First-principles data

* TMS-functionalized α-cristobalite SiO2(101) with 2.4 O-TMS and 2.4 OH per nm², Si atom (in a molecule with no bond to the surface; bonded to 3 O and C) of intact adsorbed Si(nPr)(OMe)3, areal coverage of 0.61 per square nanometer: PBEsol ΔSCF on r2SCAN+rVV10 geometries (remark: not checked against measurements; one of several forms of this termination) core-level Si 2p3/2 binding-energy shift (relative to Si bonded to 3 O and C in gaseous Si(nPr)(OMe)3) -0.33 eV
* (0001) surface of GaN, three quarters of its topmost gallium atoms capped by NH2 and the remainder by NH3, following adsorption of 5.7 HF per square nanometer, lateral cell area of 1.05 nm²: r2SCAN+rVV10 (remark: from a provisional projection; the polar slab has an unscreened field) average Ga-N back-bond ICOHP before surface modification (bonds that stay intact, surface Ga that receives 1 added F) -5.71 eV, final-state average ICOHP of the unbroken back bonds to N of surface Ga atoms having 1 added F neighbours -5.84 eV
* the reaction Al(N(CH3)2)2* + RuCl2(CO)3* → Al(N(CH3)2)2Cl* + RuCl(CO)3* on Al/Ru-terminated RuAl(110): harmonic transition-state theory on r2SCAN+rVV10//rev-vdW-DF2 (remark: the same calculation in rev-vdW-DF2 missed its lab check on barriers; the barrier may be too low, as DFT didn't follow the whole path; the slab's lower magnetic state isn't used) log10 of the site-normalized forward rate constant in s⁻¹ at unit coverages, 200 °C 8.0, log10 of the site-normalized forward rate constant in s⁻¹ at unit coverages, 300 °C 8.8, log10 of the site-normalized forward rate constant in s⁻¹ at unit coverages, 400 °C 9.3, log₁₀(k_−1/s⁻¹), reverse step, per site with θ = 1 for each reacting adsorbate, T = 300 °C -1.4
* gaseous SiI3, name: triiodosilyl radical: binary-encounter-Bethe (BEB) theory on G0W0 levels//ωB97X-D3(BJ) (remark: not checked against measurements) electron energy at the peak of the ionisation cross section 52 eV
* monoclinic HfO2, nearest-neighbor W_{Hf}–v_{O} pair, oxygen site having 3 hafnium neighbours, mean distance 2.08 Å, excess of spin-up over spin-down worth 1 μB at charge +3 and 2 μB at charge +2: HSE06 (remark: the spin is unsure; the pair isn't bound at some charges) configuration-coordinate difference ΔQ between the q = +3 and q = +2 equilibrium geometries 2.18 amu^½ Å, maximum ionic displacement between the +3 and +2 charge states 0.14 Å
* bilayer of boron phosphide on WSSe (S-W-Se from the bottom) sliding from AbA Bc to AbA Ca stacking, bottom-up stacking notation, uppercase anions, strained into a commensurate 1×1 cell: optB86b-vdW (remark: not checked against measurements) a-axis lattice constant 3.221 Å
* N2H4(a) → NH2NH(a) + H(a) on the Ru(0001) surface with a preadsorbed fluorine density of 11.8 atoms/nm², simulation cell of 1.02 nm² in the surface plane: harmonic transition-state theory on RPBE//rev-vdW-DF2 (remark: the barrier may be too high, as the path starts above the reactants' lowest state; any barrier to entering the layer is left out) log10(reaction probability per collision from the gas) at 300 °C, site blocking by the layer ignored -9.2
* Ag (space group Fm-3m), suspended (111)-oriented film, 0.71 nm in thickness,, slab of 3 atomic layers, ordered Cl adlayer (6.9 atoms/nm²) on the top surface: PBEsol on rescaled r2SCAN geometries electronic density of states D(EF) per atom of the conducting material 0.442 states/(eV atom)
* decomposition of Ta(CH3)3Cl2* to Ta(CH2)(CH3)2Cl2* + H* over silicon-terminated TaSi2(10-12) with preadsorbed chlorine (7.9 atoms/nm²), simulation cell of 1.53 nm² in the surface plane: RPBE//rev-vdW-DF2 (remark: the surface itself rearranges; the layer rearranges into a lower form than its reference; counts from the reactant's rearranged layer; the top may be too high, as its layer is in a higher form than the reactant's; may include a further rebuilding of the surface; the reactant is unbound in this method, so this means little) activation barrier relative to the adsorbed reactant 3.18 eV
* Co on the Si site at the (101) twin boundary in MnP-type NiSi, solute concentration per unit boundary area: 0.99 nm⁻²: r2SCAN (remark: not checked against measurements; a lower structure may exist) segregation energy at the most favorable site relative to the corresponding bulk NiSi site, negative if segregating -0.07 eV
* 3C-SiC, Y_{Si} defect, charge state +1, 2 unpaired electrons, free-carrier scattering neglected, defect concentration 1 × 10²⁰ cm⁻³, T = 300 K, RTA: PBEsol (partly with r2SCAN force constants) + T-matrix and Boltzmann transport (remark: the same calculation in r2SCAN missed its lab check on dopants that give free carriers; the defect's scattering is probably a little low; leaves out scattering by the defect's spin or reorientation; may not be converged in the phonon mesh; from a small supercell, whose images affect the defect strongly) frequency below which phonons carry 50% of the heat 5.2 THz, phonon MFP at 50% thermal conductivity accumulation 130 nm
* slab model of the orthorhombic Pca21 Hf0.5Zr0.5O2 (100) surface (free-standing, 6 cation layers), P along the c axis, layer-ordered Hf/Zr with one cation species per plane, (1×2) in-plane cell, bare surfaces, 2 Lu on Hf sites and 1 O vacancy per 51 Å², dopants at the film centre: LDA on r2SCAN+rVV10 geometries (remark: not checked against measurements; includes a rearrangement of a face) lutetium dissolution energy (bixbyite Lu2O3 in, monoclinic HfO2 out) 0.403 eV per Lu
* product complex of the gas-phase protolysis Rh(acac)(cod) + HN(CH3)2 → Rh(N(CH3)2)(cod) + Hacac, singlet; Hacac: acetylacetone (enol), acac: acetylacetonate, cod: 1,5-cyclooctadiene: ωB97X-D3(BJ) ΔS(298 K, 1 bar) relative to separated reactants -170.7 J/(mol K), total Hirshfeld charge of the reactant 1 fragment 0.18 e
* amorphous oxide with a metal composition of In:Ga:Zn = 5:1:6, O atom (bonded to 2 In and 2 Zn at 2.00 to 2.35 Å), undefected host, quenched structure no. 5: HSE06 on r2SCAN geometries (remark: such values missed their lab check; a learned potential made the glass) ¹⁷O NMR quadrupolar coupling parameter C_Q 3.87 MHz
* As vacancy near the interface of In0.5Ga0.5P strained in-plane to the GaAs(001) lattice, 2.1-Å depth into GaAs relative to interface 1, bonded to 4 Ga atoms: r2SCAN (remark: one site in one model; one charge is only metastable; includes a wider rearrangement of the stack; the same calculation in HSE06 missed its lab check) Et − Ev (-1/-2), GaAs 0.86 eV
* baddeleyite (ZrO2), nearest-neighbor C_{O}–N_{O} pair, charge 0, spin 1/2, on the O site with 4 Zr at a mean 2.21 Å and the O site with 3 Zr at a mean 2.09 Å, about C1 symmetry, nucleus: O with 4 Zr at 2.12 to 2.28 Å, 3.4 Å from the atom with the most spin: r2SCAN on HSE06 geometries (remark: this charge is never the stable one) ¹⁷O CQ -0.99 MHz, Voronoi atomic spin population ρ 0.017 electrons
* a-GaZnO (Ga:Zn = 1:1), Zn atom (bonded to 5 O; 2.66 Å from the defect) at an O vacancy holding two H (charge 0; as two H on metals; the missing O was bonded to 2 Ga and 1 Zn; nearest metals Ga at 1.8 Å, Ga at 1.9 Å, Zn at 2.4 Å, Zn at 2.6 Å and Ga at 3.4 Å): LAK on r2SCAN geometries (remark: such values missed their lab check; a learned potential made the glass; includes a lasting rearrangement of the glass) C_Q(⁶⁷Zn) 23.6 MHz
* Pd2Si (space group P-62m), germanium impurity atoms dissolved, Δμi ≤ 0 and vacancy E_f ≥ 0 as the only bounds on the rich limits, no limits from other compounds: RPBE on r2SCAN geometries (remark: the same calculation in r2SCAN missed its lab check; this route is in doubt) Q (V_Pd mechanism, equilibrium, Pd-rich, from the most stable site) 5.33 eV, Si-rich equilibrium activation enthalpy of diffusion via V_Pd, with its most stable site as the zero of energy 1.48 eV
* amorphous oxide with a metal composition of In:Ga:Zn = 1:4:1, Ga atom (bonded to 4 O; 3.26 Å from the defect) at interstitial H (charge +1; as a hydroxyl; nearest metals Ga at 2.3 Å, Ga at 2.6 Å, In at 2.7 Å, Zn at 3.0 Å and Ga at 3.2 Å): r2SCAN (remark: not checked against measurements; a learned potential made the glass; without the cell's charged background, about 0.2 eV higher per unit of positive charge; with the core hole its sign may differ) ΔEB(Ga 1s, initial state) with respect to the pristine-film Ga average 0.61 eV, Ga 1s BE shift (initial state only, same atom, defective minus pristine) 0.22 eV
* barium and niobium co-doped tetragonal-phase HfO2 (P42/nmc), at 6.25% and 12.5% of cation sites, respectively, zero pressure, one Hf26Nb4Ba2O64 SQS: r2SCAN+rVV10 (remark: the tetragonal cell is distorted, and is tetragonal only on average) effective CN of O 2.9, average bond distance of O to its bonded neighbors 2.099 Å
* polar orthorhombic (Pca21) Hf0.5Zr0.5O2 with Y on 9.38% of the cation sites and V on 9.38% of the cation sites, stress-free, one quasi-random Hf13Zr13Y3V3O64 cell, uniform polarization reversal with oxygen crossing the cation planes, through Pbcm: HSE06 on r2SCAN+rVV10 geometries (remark: the polar phase is strongly distorted) calculated band-gap energy (at the transition state) 3.2 eV
* cubic Y2O3 (space group Ia-3), F on O's site next to Hf on Y's site, charge -1, spin 1/2, on the Y site with 6 O at a mean 2.28 Å, about C1 symmetry, nucleus: Y with 5 O at 2.22 to 2.36 Å and 1 F at 2.32 Å, with the most spin: PBEsol on HSE06 geometries (remark: hardly checked against measurements for such a metal; the orbital term is left out, and may be large; the isotropic part lacks core polarization) isotropic hyperfine constant a of yttrium-89 -54.9 MHz, anisotropic ⁸⁹Y hyperfine parameter b (A∥ = a + 2b) -2.81 MHz
* bare, distorted (100) surface of cubic TaN, surface Ta atom (bonded to 5 N, and to C of the adsorbate; 0.6 Å below the adsorbate-free surface's top heavy atom; one of 2 alike) beside reacted CF (split into C (on N and Ta) and F (on Ta)), areal coverage of 0.65 per square nanometer: r2SCAN ΔSCF on r2SCAN+rVV10 geometries (remark: its lab check passed, but had no case like this; the thin slab distorts; the surface is metastable, as it has a lower form; the slab is probably too thin, so it may be 0.4 eV off; its calibration, in a metal, may not carry over; other products may be lower) binding energy of the Ta 4f7/2 photoemission line (zero at the Fermi level, calibrated using one measured line) 24.04 eV
* monoclinic Ga2O3, nearest-neighbor Al_{Ga}–Be_{Ga} pair, charge 0, spin 1/2, on the Ga site with 4 O at a mean 1.84 Å and the Ga site with 6 O at a mean 2.00 Å, about C1 symmetry, nucleus: Ga with 6 O at 1.94 to 2.09 Å, 4.2 Å from the atom with the most spin: PBEsol on HSE06 geometries (remark: the isotropic part lacks core polarization) gallium-69 contact hyperfine constant -8.42 MHz, dipolar hyperfine coupling T(⁶⁹Ga) (A∥ = A_iso + 2T) 0.23 MHz
* short-circuited TiN(111)/Al0.67Sc0.33N(0001)/TiN(111) capacitor with a wurtzite film and Ti-terminated electrodes, 8 cation planes thick, ordered alloy with zigzag chains of the rarer cation, rock-salt TiN strained to fit the film, abrupt single-domain model, with Hf in place of all the outermost cations at its top interface: TASK on r2SCAN+rVV10 geometries (remark: not checked against measurements; the electrode is strained by up to 5.6%; such voltages were far off in lab checks, mostly with the wrong sign) top-minus-bottom electron barrier asymmetry at D = 0, expressed as a voltage -0.27 V
* silicon dangling-bond site (two N and one O back-bonds) occupied by Al, near the interface of a Si4O5N2 layer on Si(001), depth in a-Si4O5N2 = 1.9 Å, relative to interface 1: HSE06 (remark: one site in one model; a hybrid's energy for a metal is a doubtful reference; not checked against measurements) passivation reaction energy (negative if exothermic) exchanging atoms with fcc Al and Si (Fermi level at mid-gap of Si) -1.49 eV
* amorphous oxide with a metal composition of In:Ga:Zn = 3:1:1, O atom (bonded to 3 In and 1 Zn; 3.45 Å from the defect) at an O vacancy (charge +2; the missing O was bonded to 3 In; nearest metals In at 2.4 Å, In at 2.5 Å, In at 3.0 Å, Zn at 3.1 Å and In at 3.2 Å): r2SCAN (remark: such values missed their lab check; a learned potential made the glass) ¹⁷O NMR quadrupolar coupling parameter C_Q -2.07 MHz, asymmetry ηQ of the quadrupole coupling tensor 0.42
* tetragonal (P42/nmc) Hf0.5Zr0.5O2 with Y on 12.5% of the cation sites and F on 6.25% of the anion sites, stress-free, one quasi-random Hf14Zr14Y4O60F4 cell: r2SCAN+rVV10 (remark: this method missed its lab check; the tetragonal cell is distorted, and is tetragonal only on average; the cell is held, and may deform if free; linear only in small fields; functionals disagree widely) tr(ε^S)/3 (static, relative) 44.2, lowest eigenvalue of the clamped static dielectric tensor 19.6, intermediate principal low-frequency dielectric constant at constant strain, ionic plus electronic 47.6, largest principal low-frequency dielectric constant, clamped (fixed strain) 65.3
* SiF2/Pt(111): rev-vdW-DF2 (remark: this method missed its lab check on binding energies) harmonic Gibbs free energy of adsorption at 10 Pa and 200 °C -2.00 eV, harmonic Gibbs free energy of adsorption at 10 Pa and 300 °C -1.74 eV, harmonic Gibbs free energy of adsorption at 10 Pa and 400 °C -1.49 eV
* gas-phase ligand exchange between HfHCl3 and BH3 to form HfH2Cl2 and BH2Cl: collision-limit rate theory on ωB97M-V//ωB97X-D3(BJ) (remark: not checked against measurements; no saddle was found, and the real rate may be far lower; the pair may be trapped as a complex) log10 of an upper limit on the rate constant (cm³ molecule⁻¹ s⁻¹) at 100 °C in the high-pressure limit -23.7, log10 of an upper limit on the rate constant (cm³ molecule⁻¹ s⁻¹) at 200 °C in the high-pressure limit -20.4, log10 of an upper limit on the rate constant (cm³ molecule⁻¹ s⁻¹) at 300 °C in the high-pressure limit -18.2, log10 of an upper limit on the rate constant (cm³ molecule⁻¹ s⁻¹) at 400 °C in the high-pressure limit -16.7
* gas-phase dissociative ionization e⁻ + NbF5(py) → NbF4(py) + F⁺ + 2 e⁻, py: pyridine: B2GP-PLYP-D3(BJ)//ωB97X-D3(BJ) (remark: not checked against measurements) thermochemical onset at 0 K 22.82 eV
* monoclinic As2Se3 (space group P2_1/c), Au_{As} defect, Wyckoff position 4e, coordinated by 3 Se at 2.43 Å on average: DD-RSH-CAM (remark: spin-orbit coupling matters here, and is left out; less sure for a partly filled d or f shell) ε(1-/2-) − Ev 1.52 eV, Ec − ε(1-/2-) 0.63 eV